Computed values

## tetragonal La5Ga2Si (I4/mcm)
r²SCAN results
nearest neighbours (Ga–Ga): 2.76 Å
nearest neighbours (La–Ga): 3.19 Å
nearest neighbours (La–Si): 3.35 Å

## monoclinic Cs6SI2Cl2 (C2/m)
r2SCAN+rVV10 results
nearest neighbours (Cs–S): 3.31 Å
nearest neighbours (Cs–Cl): 3.44 Å
nearest neighbours (Cs–I): 3.84 Å

## Hg2ZrS2 (P-3m1)
r2SCAN+rVV10 results
nearest neighbours (Zr–S): 2.56 Å
nearest neighbours (Hg–Hg): 3.26 Å

## tetragonal Gd2Sc2Si2C (I4/mmm)
r²SCAN results
nearest neighbours (Sc–C): 2.20 Å
nearest neighbours (Gd–C): 2.51 Å
nearest neighbours (Sc–Si): 2.96 Å

## triclinic C12H16N2O4 (P-1)
r2SCAN+rVV10 results
nearest neighbours (H–N): 1.02 Å
nearest neighbours (C–H): 1.08 Å
nearest neighbours (O–N): 1.24 Å
nearest neighbours (C–N): 1.35 Å
nearest neighbours (C–O): 1.37 Å

## rhombohedral Fe3V2Sb(PO4)6 (R3)
r2SCAN+U results
nearest neighbours (P–O): 1.50 Å
nearest neighbours (Fe–O): 1.93 Å
nearest neighbours (Sb–O): 1.93 Å
nearest neighbours (V–O): 2.14 Å

## monoclinic Sr2BiScO6 (P21/c)
r²SCAN results
nearest neighbours (Bi–O): 2.10 Å
nearest neighbours (Sc–O): 2.10 Å
nearest neighbours (Sr–O): 2.52 Å

## orthorhombic RhCuAuZn (Pmmm)
r²SCAN results
nearest neighbours (Cu–Au): 2.62 Å
nearest neighbours (Rh–Zn): 2.62 Å